First-principles data

vdW-DF-C09 run on Ca4IrO6 (R-3c, #167), substitutional Al impurity at the Ir site, 1 in every 4 substituted (remark: doubtful: it includes the strain energy of another functional's geometry) finished: substitutional energy = -5.34 eV